Calculations on the potassium beryllium oxide K4Be3O5 (C2/c, no. 15) with GW (G0W0 from r²SCAN) yield a calculated energy band gap of 6.2 eV.
Calculations on Cs2AlP3O10 (P21/c) with r2SCAN yield a calculated energy band gap of 5.5 eV.
With HSE06, we obtain for PbPtTiO6 (P-31c) a calculated energy band gap of 1.7 eV.
Calculations on C8H17N3O4 (P21, no. 4) with HSE06 yield a calculated energy band gap of 6.2 eV.